Calculated properties

ZrCl4 adsorbed on TiN(111), with a full layer of NH in the places of the next N, coverage 1.08 per nm², intact by r2SCAN+rVV10 (remark: an idealized termination) => net charge of the adsorbed species by Bader partitioning -0.20 e, Φ(with adsorbate) − Φ(without adsorbate) 3.34 eV
Al(NMe2)3 adsorbed on bare Si(100), with buckled dimers (p(2×2)), coverage 0.85 per nm², intact by r2SCAN+rVV10 => net charge of the adsorbed species by Bader partitioning -0.17 e, ΔE_vac on adsorption -1.32 eV